Simulation summary

Q: What does DFT (r2SCAN) give for HfP₂ (P4/nmm, #129)?
A: The avg. Bader charge (Hf) is 1.85 e and the avg. Bader charge (P) is -0.93 e.